{"compound": "AgHg2InTe4", "space_group": "I-42m", "system": "substitutional Li on the Hg site (Li(Hg)), 1 in 8", "method": "DFT (LDA)", "computed HOMO-LUMO energy gap ΔE_HL [eV]": 0.000}